Cu3Si [P63/mmc] by anisotropic Eliashberg theory in r2SCAN -> anisotropic Eliashberg T_c (r2SCAN, with any spin-orbit correction) 0.0 K
Sr2CdP2 [#36] by r2SCAN meta-GGA -> high-frequency dielectric constant ε_∞ (r2SCAN) 8.02
TlHfVO5 [#2], temperature: 300 by Boltzmann equation in PET-MAD, on a structure that the potential relaxed and DFT didn't -> off-diagonal share of the lattice thermal conductivity at 300 K in an MLIP-based BTE calculation 9.81 %, relative contribution of four-phonon processes to the scattering of heat-carrying modes at 300 K, from the Boltzmann transport equation with a machine-learned potential 8.6 %, phonon MFP at 50% of cumulative κ_L at 300 K from the Boltzmann transport equation with an MLIP 18.0 nm, κ_L along a at 300 K (MLIP, BTE) 2.77 W/mK, MLIP-BTE κ_l ∥ b at 300 K 2.32 W/mK, c-axis lattice thermal conductivity at 300 K from the Boltzmann transport equation with a machine-learned potential 2.81 W/mK
ZnAl2S4 (zinc thioaluminate) [#227] by evGW0 from r2SCAN -> E_g^dir (evGW₀) 4.19 eV
BeFeSiO4 [#146] by r2SCAN+U, Reuss's bound at 300 K -> Reuss bound on the bulk modulus at T = 300 K calculated with r²SCAN+U 150.8 GPa
KSbSe2 [#9] by at 0 K, r2SCAN+rVV10 -> largest clamped electro-optic coefficient 20.45 pm/V, maximum n³r (clamped) 342.2 pm/V, clamped (n³r/ε)_max with ε along the field 33.32 pm/V
ReRuOs [Cmcm] by r2SCAN meta-GGA -> calculated electronic band gap 0.00 eV
SrMn(CO3)2 [#163] by a learned potential, harmonic, on a structure that the potential relaxed and DFT didn't -> MLIP-predicted lowest ω_opt(Γ) (< 0 if imaginary) 76 1/cm, MLIP highest zone-center phonon frequency without the non-analytical correction 1451 1/cm, MLIP-predicted frequency of the softest cell-doubling mode (negative for an unstable mode) 20 1/cm, largest imaginary phonon frequency from a machine-learning potential (given as negative, 0 if none) 0 1/cm, highest phonon wavenumber calculated with a machine-learning force field 1585 1/cm, average phonon frequency from a machine-learning interatomic potential 539 1/cm
Be8BC3 [#221] by phonons alone in r2SCAN, at 300 K -> electron mean free path λ at 300 K (r2SCAN) 18.3 nm
AgIn2AlO5 [#187] by a learned potential, harmonic, on a structure that the potential relaxed and DFT didn't -> MLIP-predicted lowest ω_opt(Γ) (< 0 if imaginary) 70 1/cm, MLIP highest zone-center phonon frequency without the non-analytical correction 738 1/cm, MLIP-predicted frequency of the softest cell-doubling mode (negative for an unstable mode) 15 1/cm, largest imaginary phonon frequency from a machine-learning potential (given as negative, 0 if none) 0 1/cm, highest phonon wavenumber calculated with a machine-learning force field 799 1/cm, average phonon frequency from a machine-learning interatomic potential 365 1/cm
CaGa2O4 (calcium gallate) [#11], carriers: electrons by PBEsol, with the gap widened to HSE06's -> optical dielectric constant ε_∞ with the gap opened to match HSE06 3.4, static permittivity ε_s (HSE06-corrected band gap) 12.4
HfNb7Mo4 [P-3m1] by DFT (PBEsol) -> mass density 9.94 g/cm3, DOS at E_F 1.03 per eV per atom
Sc4SbTe3 [#221] by r2SCAN+rVV10 -> mass density 5.66 g/cm3, decomposition energy ΔE_d (compound minus competing phases) 52 meV atom⁻¹, cohesive energy E_c 4.67 eV atom⁻¹, DOS at E_F 0.60 per eV per atom
ordered CsW1.5Mo1.5Se3 [#174], temperature: 300 by Boltzmann equation in the hybrid HSE06 -> orientationally averaged κ_ph at T = 300 K from the BTE with HSE06 force constants 2.32 W/mK, smallest principal value of the HSE06 BTE lattice thermal conductivity tensor at 300 K 0.39 W/mK, HSE06 Boltzmann-transport lattice thermal conductivity anisotropy (highest/lowest direction) at 300 K 16.07, avg. phonon linewidth/frequency (300 K, BTE, HSE06) 1.37 %, relative coherence contribution to the lattice thermal conductivity at 300 K (BTE, HSE06) 2.54 %
LiSc(CN2)2 [#12] by HSE06 hybrid DFT -> net magnetic moment μ 0.00 Bohr magnetons per atom
ZrTi2B4C [#166], (01-18) slab by r2SCAN meta-GGA -> E_vac − E_F 4.29 eV
MnPdPt2O6 [#10] by r2SCAN+U -> bulk modulus B_0 176 GPa
Cu2WS4 (copper tungsten sulfide) [#112] by r2SCANh -> net magnetic moment μ 0.00 Bohr magnetons per atom
TcMn3B4 [#36] by r2SCAN meta-GGA -> net magnetic moment μ 1.01 Bohr magnetons per atom
MnTcO3 [#62] by r2SCAN+U -> mass density 6.21 g/cm3, decomposition energy ΔE_d (compound minus competing phases) 11 meV atom⁻¹
MnS (manganese sulfide) [#194] by r2SCAN meta-GGA -> mass density 4.24 g/cm3, decomposition energy ΔE_d (compound minus competing phases) 30 meV atom⁻¹, cohesive energy E_c 4.18 eV atom⁻¹ [experiment: MnS (halite type, Fm-3m): density 4.07 g/cm³; MnS (phase not stated): cohesive energy 185 kcal/mol (four-coordinate structure)]
CsRu(CN)3 [I-43m] by r2SCAN+rVV10 -> E_form -0.28 eV atom⁻¹
MgAl3SiP5 [#20], (601) slab by r2SCAN+rVV10 -> surface formation energy 1.17 J/m2
YScGaSbO7 [#46] by r2SCAN meta-GGA -> E_form -2.75 eV atom⁻¹
PtTe4 [R-3m] by r2SCAN+D4 -> mass density 8.74 g/cm3, decomposition energy ΔE_d (compound minus competing phases) 148 meV atom⁻¹, DOS at E_F 0.62 per eV per atom
Mg3GeSb4(BF4)4F18 [R-3] by r2SCAN+rVV10 -> cell volume per atom 12.5 Å^3/atom
NaPd3Hg5 [#191], element: Na by r2SCAN, harmonic -> minimum optical phonon frequency at q = 0 (r2SCAN, imaginary given as negative) 33 1/cm, max. phonon frequency at q = 0 (r2SCAN, without NAC) 212 1/cm, lowest cell-doubling phonon frequency (r2SCAN, negative if imaginary) 9 1/cm, largest imaginary phonon frequency (r2SCAN, given as negative, 0 if none) 0 1/cm, r²SCAN maximum phonon frequency ω_max 212 1/cm, r2SCAN phonon frequency averaged over all modes 88 1/cm
CaV2O6 (calcium metavanadate) [#12] by r2SCAN+U -> G-modulus 30 GPa, Young's modulus 69 GPa
CuAuSiSe3 [Cc] by HSE06 hybrid DFT -> calculated minimum direct band gap 2.36 eV
Li3B3Te2O12 [#230] by HSE06 hybrid DFT -> calculated electronic band gap 5.17 eV
ScTi2N3 [#71] by phonons alone in r2SCAN, at 300 K -> electron λ_mfp (300 K, r2SCAN, any SOC correction applied) 4.9 nm, ρ_ph(300 K) 19.13 μΩ-cm
BaZnPF [#129] by HSE06 hybrid DFT -> calculated minimum direct band gap 1.24 eV, mass density 5.11 g/cm3, decomposition energy ΔE_d (compound minus competing phases) -8 meV atom⁻¹